Calculated properties

formula; space group; method; result
N5NbWZr; Cmc21; DFT-r2SCAN; "density 6.93 g/cm³; cohesive energy 6.57 eV/atom"
GaMo3N5; Cmcm; DFT-r2SCAN; "density 7.56 g/cm³; energy above competing phases 130 meV/atom; cohesive energy 5.30 eV/atom; states at Fermi level 0.05 per eV per atom"
BiGdO3; P63/mmc; DFT-r2SCAN; "density 8.25 g/cm³; energy above competing phases 179 meV/atom; cohesive energy 5.32 eV/atom"
La3B2; C2/m; DFT-r2SCAN; "density 5.89 g/cm³; cohesive energy 5.12 eV/atom; states at Fermi level 0.46 per eV per atom"